Calculated properties

Compound  Case  Method  Remark  Perpendicular height of silicon measured from the outermost atoms of the clean surface [Å]  r(Si–nearest Al) [Å]  r(Si–nearest Ru) [Å]  Bader charge of the silicon atom [e]
Al/Ru-terminated RuAl(110) with Si in a subsurface interstitial position  most stable subsurface site at depths of 2.15 to 4.3 Å, 1.3 Si per nm²  rev-vdW-DF2  metastable, as a structure with a displaced host atom lies over 1 eV lower  -4.25  2.15  2.17  0.14